Formula & Symmetry & System & Method & Remark & Result \\
\hline
Ni(acac)2 adsorbed on Ni/Si-terminated NiSi(111) precovered with 1.3 acac per nm² & - & 1.54 nm² cell, acac: acetylacetonate & r2SCAN+rVV10//rev-vdW-DF2 & the same calculation in rev-vdW-DF2 missed its lab check on clean surfaces & Ead (negative = bound) -1.95 eV \\
fcc Cu(111) / Hf-terminated CuAl2-type Hf2Si(110) junction & - & bottom-up sequence, lattice matching 13:3 (surface cells), largest strain 0.9%, in-plane rotation of close-packed rows 11° per successive crystal & PBEsol + spin-orbit coupling + Landauer transport & the same calculation in r2SCAN missed its lab check on sharp joins of pure metals; an idealized interface & resistance-area product 3.66 fΩ m²; electron reflection coefficient R (mean), bottom Cu side incidence 84.5 %; averaged electron reflection probability from the overlying Hf2Si side 42.5 %; G/A (Landauer) 0.1732 ×10¹⁵ S/m² \\
Ta substituting for Rh at the Σ5 (310)[001] symmetric tilt grain boundary in CsCl-type RhAl & - & one solute atom per 0.84 nm² & DFT (PBEsol) & not checked against measurements & effect of solute on work of separation, per solute atom, Rice-Wang (positive = cohesion-enhancing, negative = embrittling), ground-state solute site on either fracture surface 0.50 eV \\
gas-phase dissociative ionization e⁻ + GeH(NMe2)2 → GeH(NMe2)⁺ + NMe2 + 2 e⁻ & - & - & B2GP-PLYP-D3(BJ)//ωB97X-D3(BJ) & not checked against measurements & thermochemical threshold at 0 K 9.53 eV \\
a-InGaO (In:Ga = 3:1) & - & In atom (with a share of the trapped electrons; neighbours O at 2.09, 2.26, 2.29 and 2.35 Å; nearest metal Ga at 2.75 Å; 3.53 Å from the defect) at interstitial H (charge -1; as a hydroxyl; nearest metals In at 2.6 Å, Ga at 2.8 Å, Ga at 2.8 Å, In at 2.9 Å and Ga at 3.0 Å) & LAK on r2SCAN geometries & such values missed their lab check, which had only other elements; a learned potential made the glass; it may ionize in a larger cell; metals trap two of the electrons, and in HSE06 such forms are almost never as stable as charge +1; the sign means little, as η is near 1 & quadrupole coupling constant C_Q of ¹¹⁵In -309 MHz; η (EFG) 0.84 \\
amorphous In-Ga-Sn-Zn oxide (In:Ga:Sn:Zn = 2:1:1:2) & - & - & hybrid DFT (HSE06) & a learned potential made the glass; not checked against measurements & share of the lowest empty state on In 21 %; share of the lowest empty state on Ga 5 %; share of the lowest empty state on Sn 9 %; share of the lowest empty state on Zn 13 %; share of the lowest empty state on O 51 % \\
clean W(100) & - & one impact of a neutral 8 eV He atom, θ = 0° from the surface normal, impact parameter b = 1.19 Å (W, top layer) and 1.11 Å (W, depth 1.5 Å), T_slab = 0 K, depth = 0 at the topmost host atom, negative above & r2SCAN molecular dynamics & one trajectory, not a mean & ΔE_pot(t = 0.7 fs) 0.04 eV; ΔE_pot(t = 4 fs) 0.14 eV; ΔE_pot(t = 7.3 fs) 0.38 eV; ΔE_pot(t = 10.8 fs) 1.10 eV; ΔE_pot(t = 14.7 fs) 4.01 eV; ΔE_pot(t = 19.4 fs) 3.65 eV \\
non-resonant production of the Au⁺/F⁻ ion pair by electron impact on gaseous AuF & - & - & B2GP-PLYP-D3(BJ)//ωB97X-D3(BJ) & not checked against measurements & thermochemical threshold at 0 K 8.79 eV \\
2H-MoS2 & P63/mmc & Pt-for-Mo substitution (Pt_Mo) & r2SCAN+rVV10 with HSE06 band edges & - & 0–0 transition energy for electron capture starting from charge state 0 0.74 eV; lattice relaxation energy for electron capture by the 0 charge state 0.16 eV; mean phonon energy of the q → q − 1 electron-capture transition with q = 0 24 meV; Huang–Rhys factor S (lower bound, electron capture, q = 0) 6.6; classical electron capture barrier for charge state 0 0.54 eV; luminescence band width at 300 K for capture of an electron by the defect with charge 0 0.22 eV \\
amorphous In-Zn oxide (In:Zn = 1:3) & - & O atom (neighbours Zn at 1.87 Å (which has 3 O), Zn at 2.06 Å (5 O), In at 2.09 Å (5 O), Zn at 2.13 Å (5 O); 2.45 Å from the defect) at an O vacancy (charge +2; the missing O was bonded to 1 In and 3 Zn; nearest metals Zn at 2.0 Å, Zn at 2.3 Å, In at 2.6 Å, Zn at 2.7 Å and Zn at 3.3 Å) & HSE06 on r2SCAN geometries & such values missed their lab check; a learned potential made the glass; the sign means little, as η is near 1 & C_Q(¹⁷O) -2.53 MHz; η (EFG) 0.86 \\
ScNi2Si2 & I4/mmm & r2SCAN structure & LAK & - & (ρ₀λ)_a, constant mean free path 11.2 ×10⁻¹⁶ Ω m²; ρλ along the c axis at constant λ 6.61 ×10⁻¹⁶ Ω m²; ρ0λ from the directionally averaged conductivity in the constant-mean-free-path approximation 9.11 ×10⁻¹⁶ Ω m² \\
a 3-layer stack of WSi2N4 in AbBcBbA BcCaCcB CbBaBbC stacking & - & sites lettered from the bottom, anions in capitals & HSE06 on r2SCAN+rVV10 geometries & not checked against measurements & computed band gap Eg 2.59 eV \\
a-SiO2 (4.1 OH/nm²) & - & reaction O-H* + HfCl4 → O-HfCl3* + HCl at a full inhibitor layer of methanesulfonic acid (bound by MeSO3H + OH* → CH3SO3* + H2O; 3.4 per nm²), less one molecule per cell,, 1.45 nm² of surface per supercell & HSE06-D3(BJ)//r2SCAN+rVV10 & not checked against measurements; one patch of a glass that a learned potential made; the slab has a lower form & transition-state energy referenced to the reactants at infinite separation -0.38 eV; energy barrier with respect to the adsorbed state 0.88 eV; transition-state destabilization by the inhibitor (positive if raised), inhibited minus uninhibited surface at their respective best sites 0.35 eV; ΔE, separated reactants → adsorbed products -0.56 eV; net reaction energy with reactants and products at infinite separation -0.56 eV \\
Ti-alloyed polar Pca2₁ Hf0.5Zr0.5O2 with Ti on 6.25% of cation sites & - & zero stress, single Hf15Zr15Ti2O64 SQS, single domain, axis 1 ∥ long axis, axis 3 ∥ P (fluorite reference) & r2SCAN+rVV10 & not checked against measurements & stiffness tensor element c44 90 GPa; stiffness tensor element c55 86 GPa; stiffness tensor element c66 129 GPa \\
bare Si(100), with buckled dimers (p(2×2)) versus amorphous HfO2 with 6.7 OH per nm² & - & initial uptake of BCl3 with no inhibitor, precursor at 10 Pa & transition-state theory on HSE06-D3(BJ)//r2SCAN+rVV10 (no better than guessing on published processes) & r2SCAN+rVV10 missed its lab check on sticking probabilities; first steps on ideal surfaces, not a film's selectivity; one patch of a glass that a learned potential made; the limits are for a further step that takes 1 s or no time; this approach missed its lab check on selectivity; uptake on HfO2 may be too high; uptake on bare Si may be too high & lower bound on log10 of the ratio of the uptake rate on bare Si to that on HfO2 at 600 °C -2.5; upper limit of log10 selectivity (ratio of uptake rates) for bare Si over HfO2 at 600 °C 0.0 \\
the gas-phase protolysis Al(CH3)3 + (CH3)3CNH2 → Al((CH3)3CNH)(CH3)2 + CH4 & - & - & transition-state theory with Eckart tunneling on PW6B95-D3(BJ)//ωB97X-D3(BJ) & the same calculation in ωB97M-V missed its lab check on rates & log10(k∞/cm³ molecule⁻¹ s⁻¹) at 100 °C -17.1; log10(k∞/cm³ molecule⁻¹ s⁻¹) at 200 °C -16.7; log10(k∞/cm³ molecule⁻¹ s⁻¹) at 300 °C -16.4; log10(k∞/cm³ molecule⁻¹ s⁻¹) at 400 °C -16.1 \\